Computed values

r2SCAN run on Pt₂Ge (P4/nmm, No. 129) finished: imaginary part of the interband dielectric function at 0.5 eV = 29, imaginary part of the interband dielectric function at 0.75 eV = 30, imaginary part of the interband dielectric function at 1 eV = 45, imaginary part of the interband dielectric function at 1.25 eV = 48, imaginary part of the interband dielectric function at 1.5 eV = 40, imaginary part of the interband dielectric function at 2 eV = 20
r2SCAN+rVV10 run on EuIn₂P₂ (P6₃/mmc, No. 194) finished: imaginary part of the interband dielectric function at 0.5 eV = 7.6, imaginary part of the interband dielectric function at 0.75 eV = 5.5, imaginary part of the interband dielectric function at 1 eV = 6.9, imaginary part of the interband dielectric function at 1.25 eV = 6.3, imaginary part of the interband dielectric function at 1.5 eV = 3.1, imaginary part of the interband dielectric function at 2 eV = 2.8
r2SCAN run on La₂NiAu₃ (Pmm2, No. 25) finished: imaginary part of the interband dielectric function at 0.5 eV = 56, imaginary part of the interband dielectric function at 0.75 eV = 37, imaginary part of the interband dielectric function at 1 eV = 27, imaginary part of the interband dielectric function at 1.25 eV = 24, imaginary part of the interband dielectric function at 1.5 eV = 20, imaginary part of the interband dielectric function at 2 eV = 13
r2SCAN run on V₆GeP (Pm3̄, No. 200) finished: imaginary part of the interband dielectric function at 3 eV = 22, imaginary part of the interband dielectric function at 5 eV = 8.4